First-principles data

TlTiWO5F (space group No. 46) by r2SCAN => 5d orbital population per W atom (occupied states) 3.0, centre of gravity of the occupied W 5d states with respect to the top of the valence band -4.01 eV, 2p orbital population per O atom (occupied states) 4.8, centre of gravity of the occupied O 2p states with respect to the top of the valence band -2.14 eV, 2p orbital population per F atom (occupied states) 5.6, centre of gravity of the occupied F 2p states with respect to the top of the valence band -4.15 eV
AlNpF6 (space group No. 225) by r²SCAN+U => 3p orbital population per Al atom (occupied states) 0.5, centre of gravity of the occupied Al 3p states with respect to the top of the valence band -7.44 eV, 6d orbital population per Np atom (occupied states) 0.8, centre of gravity of the occupied Np 6d states with respect to the top of the valence band -6.52 eV, 5f orbital population per Np atom (occupied states) 4.2, centre of gravity of the occupied Np 5f states with respect to the top of the valence band -0.26 eV
NbCoSi (space group No. 62) by r2SCAN => 4d orbital population per Nb atom (occupied states) 4.4, centre of gravity of the occupied Nb 4d states with respect to the Fermi energy -2.79 eV, 3d orbital population per Co atom (occupied states) 8.0, centre of gravity of the occupied Co 3d states with respect to the Fermi energy -2.08 eV, 3p orbital population per Si atom (occupied states) 3.0, centre of gravity of the occupied Si 3p states with respect to the Fermi energy -3.96 eV
BaCa5Ag6 (space group Cmmm) by r2SCAN => 5p orbital population per Ba atom (occupied states) 6.0, centre of gravity of the occupied Ba 5p states with respect to the Fermi energy -14.04 eV, 4d orbital population per Ag atom (occupied states) 9.9, centre of gravity of the occupied Ag 4d states with respect to the Fermi energy -5.01 eV
Ga5Sn (space group No. 71) by r2SCAN => 5p orbital population per Sn atom (occupied states) 2.2, centre of gravity of the occupied Sn 5p states with respect to the Fermi energy -3.31 eV
Ca3Ce2PuN6 (space group C2/m) by r2SCAN => 5d orbital population per Ce atom (occupied states) 1.7, centre of gravity of the occupied Ce 5d states with respect to the top of the valence band -2.47 eV, 4f orbital population per Ce atom (occupied states) 0.9, centre of gravity of the occupied Ce 4f states with respect to the top of the valence band -1.41 eV, 6d orbital population per Pu atom (occupied states) 1.7, centre of gravity of the occupied Pu 6d states with respect to the top of the valence band -2.53 eV
MoO3 (space group No. 129) by r2SCAN => 4d orbital population per Mo atom (occupied states) 3.3, centre of gravity of the occupied Mo 4d states with respect to the top of the valence band -4.84 eV, 2p orbital population per O atom (occupied states) 4.7, centre of gravity of the occupied O 2p states with respect to the top of the valence band -3.10 eV
Na3YSc2Se6 (space group No. 12) by r2SCAN => 4d orbital population per Y atom (occupied states) 1.8, 3d orbital population per Sc atom (occupied states) 1.6, 4p orbital population per Se atom (occupied states) 4.9, centre of gravity of the occupied Se 4p states with respect to the top of the valence band -1.92 eV
Ru2Ir (space group No. 12) by r2SCAN => 4d orbital population per Ru atom (occupied states) 7.1, centre of gravity of the occupied Ru 4d states with respect to the Fermi energy -3.43 eV, 5d orbital population per Ir atom (occupied states) 7.8, centre of gravity of the occupied Ir 5d states with respect to the Fermi energy -4.10 eV
C14H11NO2 (space group No. 2) by r²SCAN+rVV10 => 2p orbital population per N atom (occupied states) 3.5, centre of gravity of the occupied N 2p states with respect to the top of the valence band -3.55 eV
SrBi2PtO6 (space group R3) by r2SCAN => 2p orbital population per O atom (occupied states) 5.0, centre of gravity of the occupied O 2p states with respect to the top of the valence band -3.30 eV
La2U2S9 (space group No. 51) by r2SCAN => 5d orbital population per La atom (occupied states) 1.7, 4f orbital population per La atom (occupied states) 0.2, centre of gravity of the occupied La 4f states with respect to the Fermi energy -2.17 eV, 6d orbital population per U atom (occupied states) 2.5, 5f orbital population per U atom (occupied states) 2.8, centre of gravity of the occupied U 5f states with respect to the Fermi energy -1.06 eV